DFT results

1. CaPtSi (P213), (001) surface, 12.6 Å film: HSEsol electron work function 3.83 eV
2. Cs4CrTe4(110) (I-42m, no. 121), t_film = 10.6 Å: GGA-PBEsol ionisation energy 3.46 eV
3. high-temperature Ru2Ge3, silver substitutional on ruthenium (site 1 of 3), 1 out of 16: SCAN (remark: doubtful: it includes the strain energy of another functional's geometry) substitutional energy 3.52 eV
4. FrRbMnF6 (F-43m, no. 216), neutral rubidium-on-francium antisite defect, 36-atom supercell: TPSSh calculated largest eigenvalue gap in the neighborhood of the Fermi level 4.539 eV, calculated electronic gap between occupied and empty levels 4.539 eV, total spin magnetic moment of the cell 12 μ_B, largest atomic spin magnetic moment 2.779 μ_B